Q: What does DFT-HSE06 give for ordered Cs0.5Na0.5MgSb0.75As0.25 (space group #107)?
A: The energy of formation is -0.6 eV/atom.

Q: What does optB88-vdW give for Lu2In2SeS5 (space group Cm) (remark: doubtful: it includes the strain energy of another functional's geometry)?
A: The energy of formation is -1.4 eV/atom.